{"compound": "rock-salt LaO", "space_group": "Fm-3m", "method": "r2SCAN with the coupling to phonons", "r2SCAN electronic specific heat coefficient γ, including any spin-orbit correction [mJ/(mol K²)]": 5.20}
{"compound": "Ni2Ga3", "space_group": "No. 164", "method": "r2SCAN with the coupling to phonons", "r2SCAN electronic specific heat coefficient γ, including any spin-orbit correction [mJ/(mol K²)]": 3.72}
{"compound": "T1-Mo5Si3", "method": "r2SCAN with the coupling to phonons", "r2SCAN electronic specific heat coefficient γ, including any spin-orbit correction [mJ/(mol K²)]": 13.48}
{"compound": "Zr2NiAs", "space_group": "No. 11", "method": "r2SCAN with the coupling to phonons", "r2SCAN electronic specific heat coefficient γ, including any spin-orbit correction [mJ/(mol K²)]": 7.42}
{"compound": "BaPd2Bi", "space_group": "No. 59", "method": "Eliashberg theory (on r2SCAN's linear response, with PBEsol's spin-orbit correction)", "r2SCAN electronic specific heat coefficient γ, including any spin-orbit correction [mJ/(mol K²)]": 7.31, "anisotropic Eliashberg Tc (r2SCAN, with any spin-orbit correction) [K]": 1.1, "total EPC strength": 0.60, "isotropic Eliashberg Tc [K]": 1.0, "clean-limit λL (r2SCAN, SOC-corrected where applicable) [nm]": 82, "r2SCAN superconducting coherence length in the clean limit, including any spin-orbit correction [nm]": 364}
{"compound": "CaRu2Ge2", "space_group": "No. 139", "method": "r2SCAN with the coupling to phonons", "r2SCAN electronic specific heat coefficient γ, including any spin-orbit correction [mJ/(mol K²)]": 4.66}
{"compound": "Ni2In3", "space_group": "P-3m1", "method": "r2SCAN with the coupling to phonons", "r2SCAN electronic specific heat coefficient γ, including any spin-orbit correction [mJ/(mol K²)]": 4.30}
{"compound": "aurostibite (AuSb2)", "method": "Eliashberg theory (on r2SCAN's linear response, with PBEsol's spin-orbit correction)", "r2SCAN electronic specific heat coefficient γ, including any spin-orbit correction [mJ/(mol K²)]": 3.86, "anisotropic Eliashberg Tc (r2SCAN, with any spin-orbit correction) [K]": 0.2, "total EPC strength": 0.40, "Tc from the isotropic Eliashberg equations using r2SCAN with any SOC correction applied [K]": 0.2, "clean-limit λL (r2SCAN, SOC-corrected where applicable) [nm]": 50, "r2SCAN superconducting coherence length in the clean limit, including any spin-orbit correction [nm]": 4287}
{"compound": "Y4N3", "space_group": "No. 166", "method": "r2SCAN with the coupling to phonons", "r2SCAN electronic specific heat coefficient γ, including any spin-orbit correction [mJ/(mol K²)]": 4.19}
{"compound": "Mg3Ir2P2", "space_group": "Cmcm", "method": "Eliashberg theory (on r2SCAN's linear response, with PBEsol's spin-orbit correction)", "r2SCAN electronic specific heat coefficient γ, including any spin-orbit correction [mJ/(mol K²)]": 4.98, "anisotropic Eliashberg Tc (r2SCAN, with any spin-orbit correction) [K]": 0.0, "total EPC strength": 0.35, "Tc from the isotropic Eliashberg equations using r2SCAN with any SOC correction applied [K]": 0.0, "electron–phonon coupling constant times mean square phonon energy (r2SCAN, including any spin–orbit correction) [meV²]": 173, "electron-phonon-coupling-weighted log-average phonon energy [meV]": 14.3}
{"compound": "TiGaGe", "space_group": "Cmcm", "method": "r2SCAN with the coupling to phonons", "r2SCAN electronic specific heat coefficient γ, including any spin-orbit correction [mJ/(mol K²)]": 4.97}
{"compound": "BiPt2Te3", "space_group": "No. 164", "method": "Eliashberg theory (on r2SCAN's linear response, with PBEsol's spin-orbit correction)", "r2SCAN electronic specific heat coefficient γ, including any spin-orbit correction [mJ/(mol K²)]": 7.75, "anisotropic Eliashberg Tc (r2SCAN, with any spin-orbit correction) [K]": 0.2, "EPC constant λ (r2SCAN, SOC-corrected where applicable)": 0.41, "Tc from the isotropic Eliashberg equations using r2SCAN with any SOC correction applied [K]": 0.2, "clean-limit λL (r2SCAN, SOC-corrected where applicable) [nm]": 71, "r2SCAN superconducting coherence length in the clean limit, including any spin-orbit correction [nm]": 2732}
{"compound": "CdI2-type RhTe2", "method": "Eliashberg theory (on r2SCAN's linear response, with PBEsol's spin-orbit correction)", "r2SCAN electronic specific heat coefficient γ, including any spin-orbit correction [mJ/(mol K²)]": 7.04, "anisotropic Eliashberg Tc (r2SCAN, with any spin-orbit correction) [K]": 3.0, "total EPC strength": 0.74, "Tc from the isotropic Eliashberg equations using r2SCAN with any SOC correction applied [K]": 2.9, "superconducting gap variation across the Fermi surface (r2SCAN, SOC-corrected where applicable) [%]": 38, "clean-limit λL (r2SCAN, SOC-corrected where applicable) [nm]": 56}
{"compound": "La3SnO", "space_group": "No. 221", "method": "Eliashberg theory (on r2SCAN's linear response, with PBEsol's spin-orbit correction)", "r2SCAN electronic specific heat coefficient γ, including any spin-orbit correction [mJ/(mol K²)]": 18.81, "anisotropic Eliashberg Tc (r2SCAN, with any spin-orbit correction) [K]": 4.5, "total EPC strength": 0.78, "isotropic Eliashberg Tc [K]": 4.3, "superconducting gap variation across the Fermi surface (r2SCAN, SOC-corrected where applicable) [%]": 28, "clean-limit London penetration depth [nm]": 56}
{"compound": "In2Ti5N3", "space_group": "No. 166", "method": "r2SCAN with the coupling to phonons", "r2SCAN electronic specific heat coefficient γ, including any spin-orbit correction [mJ/(mol K²)]": 19.81}
{"compound": "Hf4ZrN4", "space_group": "No. 87", "method": "Eliashberg theory (on r2SCAN's linear response, with PBEsol's spin-orbit correction)", "r2SCAN electronic specific heat coefficient γ, including any spin-orbit correction [mJ/(mol K²)]": 15.11, "anisotropic Eliashberg Tc (r2SCAN, with any spin-orbit correction) [K]": 8.0, "total EPC strength": 0.74, "Tc from the isotropic Eliashberg equations using r2SCAN with any SOC correction applied [K]": 7.0, "superconducting gap variation across the Fermi surface (r2SCAN, SOC-corrected where applicable) [%]": 51, "clean-limit λL (r2SCAN, SOC-corrected where applicable) [nm]": 59}
{"compound": "Y3InN2", "space_group": "No. 194", "method": "r2SCAN with the coupling to phonons", "r2SCAN electronic specific heat coefficient γ, including any spin-orbit correction [mJ/(mol K²)]": 7.50}
{"compound": "ZrTi3N4", "space_group": "No. 65", "method": "r2SCAN with the coupling to phonons", "r2SCAN electronic specific heat coefficient γ, including any spin-orbit correction [mJ/(mol K²)]": 14.13}
{"compound": "MgTi3N4", "space_group": "No. 166", "system": "spin-orbit: if heavy", "method": "r2SCAN with the coupling to phonons", "r2SCAN electronic specific heat coefficient γ, including any spin-orbit correction [mJ/(mol K²)]": 8.20}
{"compound": "Sc2TeI2", "space_group": "R-3m", "method": "Eliashberg theory (on r2SCAN's linear response, with PBEsol's spin-orbit correction)", "r2SCAN electronic specific heat coefficient γ, including any spin-orbit correction [mJ/(mol K²)]": 11.09, "anisotropic Eliashberg Tc (r2SCAN, with any spin-orbit correction) [K]": 3.3, "total EPC strength": 0.79, "isotropic Eliashberg Tc [K]": 2.9, "superconducting gap variation across the Fermi surface (r2SCAN, SOC-corrected where applicable) [%]": 65, "clean-limit λL (r2SCAN, SOC-corrected where applicable) [nm]": 91}
{"compound": "Sc2TlS", "space_group": "No. 166", "method": "Eliashberg theory (on r2SCAN's linear response, with PBEsol's spin-orbit correction)", "r2SCAN electronic specific heat coefficient γ, including any spin-orbit correction [mJ/(mol K²)]": 6.49, "anisotropic Eliashberg Tc (r2SCAN, with any spin-orbit correction) [K]": 0.0, "total EPC strength": 0.34, "isotropic Eliashberg Tc [K]": 0.0, "electron–phonon coupling constant times mean square phonon energy (r2SCAN, including any spin–orbit correction) [meV²]": 147, "α²F-weighted log-average phonon energy from r2SCAN, including any correction for SOC [meV]": 13.6}
{"compound": "mitrofanovite Pt3Te4", "method": "Eliashberg theory (on r2SCAN's linear response, with PBEsol's spin-orbit correction)", "r2SCAN electronic specific heat coefficient γ, including any spin-orbit correction [mJ/(mol K²)]": 7.07, "anisotropic Eliashberg Tc (r2SCAN, with any spin-orbit correction) [K]": 0.0, "total EPC strength": 0.31, "isotropic Eliashberg Tc [K]": 0.0, "electron–phonon coupling constant times mean square phonon energy (r2SCAN, including any spin–orbit correction) [meV²]": 51, "α²F-weighted log-average phonon energy from r2SCAN, including any correction for SOC [meV]": 10.0}
{"compound": "Sr3BiO", "space_group": "No. 221", "method": "Eliashberg theory (on r2SCAN's linear response, with PBEsol's spin-orbit correction)", "r2SCAN electronic specific heat coefficient γ, including any spin-orbit correction [mJ/(mol K²)]": 8.79, "anisotropic Eliashberg Tc (r2SCAN, with any spin-orbit correction) [K]": 0.3, "total EPC strength": 0.40, "isotropic Eliashberg Tc [K]": 0.2, "clean-limit λL (r2SCAN, SOC-corrected where applicable) [nm]": 65, "r2SCAN superconducting coherence length in the clean limit, including any spin-orbit correction [nm]": 2681}
{"compound": "Sc5SbTe5", "space_group": "No. 12", "method": "Eliashberg theory (on r2SCAN's linear response, with PBEsol's spin-orbit correction)", "r2SCAN electronic specific heat coefficient γ, including any spin-orbit correction [mJ/(mol K²)]": 13.21, "anisotropic Eliashberg Tc (r2SCAN, with any spin-orbit correction) [K]": 0.0, "EPC constant λ (r2SCAN, SOC-corrected where applicable)": 0.23, "Tc from the isotropic Eliashberg equations using r2SCAN with any SOC correction applied [K]": 0.0, "λ⟨ω²⟩ [meV²]": 86.3, "α²F-weighted log-average phonon energy from r2SCAN, including any correction for SOC [meV]": 16.1}
{"compound": "MoGa12", "space_group": "Im-3m", "method": "r2SCAN with the coupling to phonons", "r2SCAN electronic specific heat coefficient γ, including any spin-orbit correction [mJ/(mol K²)]": 4.62}
{"compound": "Y4ZrN5", "space_group": "I4/m", "method": "r2SCAN with the coupling to phonons", "r2SCAN electronic specific heat coefficient γ, including any spin-orbit correction [mJ/(mol K²)]": 4.57}
{"compound": "LaPdO3", "space_group": "Pnma", "method": "r2SCAN with the coupling to phonons", "r2SCAN electronic specific heat coefficient γ, including any spin-orbit correction [mJ/(mol K²)]": 7.51}
{"compound": "PaPd9In2", "space_group": "No. 123", "method": "Eliashberg theory (on r2SCAN's linear response, with PBEsol's spin-orbit correction)", "r2SCAN electronic specific heat coefficient γ, including any spin-orbit correction [mJ/(mol K²)]": 7.76, "anisotropic Eliashberg Tc (r2SCAN, with any spin-orbit correction) [K]": 0.0, "total EPC strength": 0.12, "isotropic Eliashberg Tc [K]": 0.0, "electron–phonon coupling constant times mean square phonon energy (r2SCAN, including any spin–orbit correction) [meV²]": 27, "α²F-weighted log-average phonon energy from r2SCAN, including any correction for SOC [meV]": 12.9}
{"compound": "Sc4Bi3Te", "space_group": "No. 65", "method": "Eliashberg theory (on r2SCAN's linear response, with PBEsol's spin-orbit correction)", "r2SCAN electronic specific heat coefficient γ, including any spin-orbit correction [mJ/(mol K²)]": 8.06, "anisotropic Eliashberg Tc (r2SCAN, with any spin-orbit correction) [K]": 0.0, "total EPC strength": 0.20, "isotropic Eliashberg Tc [K]": 0.0, "electron–phonon coupling constant times mean square phonon energy (r2SCAN, including any spin–orbit correction) [meV²]": 68, "α²F-weighted log-average phonon energy from r2SCAN, including any correction for SOC [meV]": 15.8}
{"compound": "Ac4Ir2Cl", "space_group": "No. 166", "method": "Eliashberg theory (on r2SCAN's linear response, with PBEsol's spin-orbit correction)", "r2SCAN electronic specific heat coefficient γ, including any spin-orbit correction [mJ/(mol K²)]": 13.83, "anisotropic Eliashberg Tc (r2SCAN, with any spin-orbit correction) [K]": 0.0, "EPC constant λ (r2SCAN, SOC-corrected where applicable)": 0.38, "Tc from the isotropic Eliashberg equations using r2SCAN with any SOC correction applied [K]": 0.0, "λ⟨ω²⟩ [meV²]": 32, "α²F-weighted log-average phonon energy from r2SCAN, including any correction for SOC [meV]": 8.0}
{"compound": "YPd2Al3", "space_group": "No. 191", "method": "r2SCAN with the coupling to phonons", "r2SCAN electronic specific heat coefficient γ, including any spin-orbit correction [mJ/(mol K²)]": 7.50}
{"compound": "ScMgIn", "space_group": "No. 194", "method": "r2SCAN with the coupling to phonons", "r2SCAN electronic specific heat coefficient γ, including any spin-orbit correction [mJ/(mol K²)]": 1.43}